Calculated properties

| compound | space group | theory | result |
|---|---|---|---|
| tetragonal Ni2LaGeSb | No. 129 | r2SCAN | bandgap calculated with spin–orbit coupling (SOC) 0.00 eV |
| monoclinic CrSc2MnO6 | No. 14 | HSE06 | calculated lowest direct bandgap 3.17 eV |
| tetragonal Cu4La5P4O4Cl2 | No. 139 | r2SCAN | L* value 66; redness (a*) -8; CIELAB b* -5; chroma (C*_ab) 9 |
| triclinic C10H28Cl4N4O4 | No. 2 | r2SCAN+rVV10 shifted to the HSE06 gap | direct optical absorption onset E_onset at 1 μm⁻¹ 7.16 eV; calculated absorption threshold measured from the band-gap energy 0.15 eV; direct optical absorption onset E_onset at 10 μm⁻¹ 7.39 eV; α_dir(589 nm) 0.00 per μm; theoretical maximum power conversion efficiency of a 0.5 μm thick solar cell from direct absorption 0.0 % |
| rhombohedral CaPbB2O6 | No. 148 | r2SCAN | hole effective mass in the ab plane 2.1 m_0; hole effective mass along the c axis 7.3 m_0 |
| BaAc2I8 | C2/m | r2SCAN+rVV10 | mean Bader effective charge Q_B of Ba 1.50 e; mean Bader effective charge Q_B of Ac 2.05 e; mean Bader effective charge Q_B of I -0.70 e |
| monoclinic ammonium heptafluoroprotactinate | No. 14 | r2SCAN+rVV10 shifted to the HSE06 gap | n(0) 1.56; electronic dielectric constant 2.42; n(589 nm) 1.57; long-wavelength refractive-index anisotropy 0.029; birefringence (λ = 589 nm) 0.032; Abbe's number 57 |
| rhombohedral RuBa3NaO6 | No. 167 | r2SCAN | largest magnetic moment from the spin density integrated over an atomic sphere 1.59 Bohr magnetons; splitting between spin-up and spin-down bands averaged over the top 1 eV of filled states 0.006 eV; avg. spin splitting (CBM to CBM + 1 eV) 0.003 eV; energy of the lowest competing magnetic order relative to the lowest altermagnetic order 5.0 meV per magnetic atom |
| cubic NpU3Rb4O12 | No. 229 | r2SCAN+U | Np–O nearest-neighbor distance 2.16 Å; U–O nearest-neighbor distance 2.17 Å; Rb–O nearest-neighbor distance 3.06 Å |
| tetragonal SnGa5Ti4 | No. 83 | r2SCAN | Drude plasma energy ħΩ_p 2.97 eV; v_F,rms 3.83 ×10⁵ m/s; figure of merit ρ_0λ 23.9 ×10⁻¹⁶ Ω m²; lowest free-carrier plasma energy 2.50 eV; maximum plasma frequency 3.17 eV; resistivity × MFP along the best axis 21.7 ×10⁻¹⁶ Ω m² |
| monoclinic ErPrNa2Te4 | No. 10 | r2SCAN+rVV10 shifted to the HSE06 gap | n(0) 2.64; electronic dielectric constant 6.98; n(589 nm) 3.02; long-wavelength refractive-index anisotropy 0.184; birefringence (λ = 589 nm) 0.346; direct optical absorption onset E_onset at 1 μm⁻¹ 2.55 eV |
| orthorhombic Ga3La7N2 | No. 65 | r2SCAN | unscreened plasma energy of the conduction electrons 2.55 eV; lowest volume plasmon energy E_p 11.40 eV; localised surface plasmon Q factor (−ε_1/ε_2) for 633 nm light 0.24; opaque-surface solar absorptance α_sol 43 %; luminous transmittance T_lum for a 10 nm thin film 29 %; spectral width of the indefinite-permittivity range 0.00 eV |
| orthorhombic C6H8MnN2O4S | No. 63 | r2SCAN+rVV10 | electron effective mass along [010] 1.8 m_0; electron effective mass along a 7.8 m_0 |
| triclinic C10H14B2CdCl4N2O4 | No. 2 | r2SCAN+rVV10 | principal EFG component V_zz at the B site 2.99 ×10²¹ V/m²; EFG asymmetry parameter η at the B site 0.27; absolute value of eQV_zz/h at the boron nucleus 2.94 MHz; maximum boron nuclear quadrupole resonance (NQR) frequency 1.49 MHz |
| monoclinic NpTlSe2F | No. 11 | r2SCAN+rVV10 | principal EFG component V_zz at the Tl site -2.52 ×10²¹ V/m²; EFG asymmetry parameter η at the Tl site 0.84; principal EFG component V_zz at the F site 2.93 ×10²¹ V/m²; EFG asymmetry parameter η at the F site 0.51 |
| C13H13BrO3 | Cc | r2SCAN+rVV10 | principal EFG component V_zz at the Br site 73.1 ×10²¹ V/m²; EFG asymmetry parameter η at the Br site 0.05; absolute value of eQV_zz/h at the bromine nucleus 545 MHz; maximum bromine nuclear quadrupole resonance (NQR) frequency 273 MHz |
| Ta2NiPd9 | P4/mmm | r2SCAN | Ta 5d PDOS per atom integrated over occupied states 3.6; centre of gravity of the occupied Ta 5d states with respect to the Fermi energy -3.81 eV; Ni 3d PDOS per atom integrated over occupied states 8.7; centre of gravity of the occupied Ni 3d states with respect to the Fermi energy -2.14 eV; Pd 4d PDOS per atom integrated over occupied states 9.2; centre of gravity of the occupied Pd 4d states with respect to the Fermi energy -3.61 eV |
| Mg5Pd3 | I4/mcm | r2SCAN | 450 nm reflectance 54 %; 550 nm reflectance 69 %; 633 nm reflectance 75 %; 650 nm reflectance 78 % |
| hexagonal AlIr2Mg3Y3 | No. 189 | r2SCAN | L* value 81; redness (a*) 2; CIELAB b* 0.00; chroma (C*_ab) 2 |
| triclinic C13H8Br2ClNO | No. 2 | r2SCAN+rVV10 | C–Br nearest-neighbor distance 1.89 Å |
| monoclinic Zn2Mg3Ba2 | No. 12 | r2SCAN | Mg–Zn nearest-neighbor distance 2.86 Å; Ba–Zn nearest-neighbor distance 3.50 Å |
| hexagonal Al9Fe2Ca | No. 191 | r2SCAN | 450 nm reflectance 58 %; 550 nm reflectance 59 %; 633 nm reflectance 58 %; 650 nm reflectance 57 % |
| orthorhombic Al2Pt3La | No. 63 | r2SCAN | V/N 18.9 Å³ per atom |
| trigonal Al7Mg2 | No. 162 | r2SCAN | L* value 95; redness (a*) -1; CIELAB b* 0.00; chroma (C*_ab) 1 |